First-principles data

ordered LiTa0.125Nb0.875O3 (R3, rhombohedral), at 600 K
functional: r2SCAN
median free path (heat carriers): 7.6 nm
median speed (heat carriers): 3.5 km/s
median lifetime (heat carriers): 2.2 ps